First-principles data

Hg6S3Se2Te (P31m) by PET-OMat-S (machine-learned potential) => volume 29.9 Å³ per atom
CsLiS (P4/nmm) by LAK => volume 26.5 Å³ per atom
AuPbAs (P3m1) by DFT (r2SCAN) => volume 24.5 Å³ per atom
delafossite RhPdO2 by HSE12s => volume 11.8 Å³ per atom